Formula, Symmetry, Functional, Remark, Formation energy per atom [eV/atom]
rhombohedral scandium yttrium sulfide ScYS3, R3c, PBEsol, -, -2.03
monoclinic GaSbSeTe2, C2/m, HSE06+D3(BJ), doubtful: it relaxed to a cell whose proportions differ from the given one's by over 8%, -0.27